Calculated properties

## a free-standing (011) film of 4 cation layers cut from monoclinic (P21/c) HfO2, bare
r2SCAN+rVV10 results
remark: not checked against measurements; the k-mesh can miss a band edge
mean electron affinity χ of the two faces, referenced to the bulk conduction band minimum: 1.84 eV

## substrate-free Hf0.5Zr0.5O2 film 8 cation layers thick, cut parallel to the (112) plane of the tetragonal P42/nmc crystal, indexed on a 3.6 × 3.6 × 5.2 Å cell, Hf and Zr in alternate planes, with 1 × (O added as a peroxide) on each face per 37 Å² cell
HSE06 on r2SCAN+rVV10 geometries results
remark: not checked against measurements; the k-mesh can miss a band edge
mean electron affinity χ of the two faces, referenced to the bulk conduction band minimum: 2.36 eV

## a free-standing (100) film of 8 cation layers cut from tetragonal (P42/nmc) ZrO2, indexed on a 3.6 × 3.6 × 5.2 Å cell, with 1 × (3 O replaced by 2 N) on each face per 37 Å² cell
r2SCAN+rVV10 results
remark: not checked against measurements; it may have no barrier to the lower form; only metastable; the k-mesh can miss a band edge
mean electron affinity χ of the two faces, referenced to the bulk conduction band minimum: 1.84 eV